Simulation summary

compound  symmetry  method  Drude plasma energy ħΩ_p [eV]  √⟨v_F²⟩ [×10⁵ m/s]  ρ·λ [×10⁻¹⁶ Ω m²]  lowest plasma frequency ω_p [eV]  maximum plasma frequency [eV]  ρλ product along the best axis [×10⁻¹⁶ Ω m²]
Ba8Rh2Au3  C2/m  r²SCAN  1.83  3.06  48.5  1.60  1.97  41.9